When cubic PbTiO$_{3}$ (optimization started from an orthorhombic Pmmm cell) is calculated with GGA-PBEsol, the E − E(Pm-3m) is 0.00 meV/atom.